DFT results

Calculations on LiBiO2 in Cc with HSE06 yield a calculated smallest direct band-gap energy E_g,dir of 1.88 eV.